DFT results

## Ni3Al5 in P4/mmm, +2% biaxial strain in the (001) plane
EAM (force field) results
remark: doubtful: it relaxed to a cell whose proportions differ from the given one's by over 8%
E_strain: 2.003 meV/atom
average in-plane normal stress (+ tensile, − compressive): 1.123 GPa

## Sn4Pd in Ccce, uniaxial strain ∥ [001]: -0.5%
DFT-PBE results
density of states N(E) averaged over approximately EF ± 0.2 eV: 0.356 states/eV per atom
E_strain: 0.218 meV/atom
uniaxial stress (tension positive): -0.265 GPa